Simulation summary

| Compound | System | Method | Remark | Bader charge on the reacting S atom in the transition state [e] | Bader charge on the reacting H atom in the transition state [e] | Bader charge on the reacting Hf atom in the transition state [e] | Bader charge on the reacting Cl atom in the transition state [e] |
|---|---|---|---|---|---|---|---|
| bare copper(111) | reaction [C2H4S2]H* + HfCl4 → [C2H4S2]HfCl3* + HCl at a full inhibitor layer of 1,2-ethanedithiol (bound by ethanedithiol → C2H5S2* + ½ H2; 6.1 per nm²), in-plane cell area 1.48 nm² | r²SCAN+rVV10 | an unconfirmed saddle | -0.56 | 0.34 | 2.37 | -0.43 |